Calculated properties

formula	space group	case	functional	remark	result
amorphous HfO₂ bearing 6.7 fluorine atoms per square nanometer	-	Br atom (bonded to H, and to Hf of the surface; donating an H bond to F) of intact adsorbed HBr, θ = 0.84 nm⁻²	r2SCAN on r2SCAN+rVV10 geometries	one small patch, and a learned potential made the glass; the surface is metastable, as it has a lower form; at best metastable, as a reacted form is lower; a bond of the surface opens	Bader atomic charge q(Br) in the electronic ground state -0.41 e; Bader charge of Br with the core hole (hole charge included) 0.25 e; increase in the adsorbate's Bader electron population with the core hole (an overestimate of the charge transfer) 0.21
bare α-Al2O3(0001)	-	Br atom (bonded to Br) of intact adsorbed Br2, coverage 0.73 per nm²	r2SCAN on r2SCAN+rVV10 geometries	less sure, as electrons probably drifted into a level that the hole pulls down; a charge-transfer final state, so the main line may lie higher	Bader charge of Br with the core hole (hole charge included) 0.32 e; increase in the adsorbate's Bader electron population with the core hole (an overestimate of the charge transfer) 0.51
Ru(0001), with a quarter layer of O in hcp hollows (2×2)	-	Br atom (bonded to Si) of intact adsorbed SiBr4, coverage 0.99 per nm²	r2SCAN on r2SCAN+rVV10 geometries	at best metastable, as a reacted form is lower	Bader atomic charge q(Br) in the electronic ground state -0.60 e; Bader charge of Br with the core hole (hole charge included) -0.02 e; increase in the adsorbate's Bader electron population with the core hole (an overestimate of the charge transfer) 0.85
pristine copper (111) substrate	-	Br atom (bonded to 3 Cu of the surface) of reacted SiH2Br2 (split into BrH2Si (on Cu) and Br (on Cu)), θ = 1.14 nm⁻²	r2SCAN on r2SCAN+rVV10 geometries	other products may be lower	Bader atomic charge q(Br) in the electronic ground state -0.45 e; Bader charge of Br with the core hole (hole charge included) 0.02 e; increase in the adsorbate's Bader electron population with the core hole (an overestimate of the charge transfer) 0.59
orthorhombic Ni₂Si	Pnma	bromine interstitial (Brᵢ), metastable kick-out configuration, Br on an Si site, neighbours 10 Ni and 1 Si, displaced Si forms an Si-on-Ni antisite, Ni relaxed off-lattice, 0.19 Å from nearest ideal Si site	r2SCAN meta-GGA	-	Bader charge on Br -0.37 e; QTAIM atomic basin volume of Br 15.3 Å^3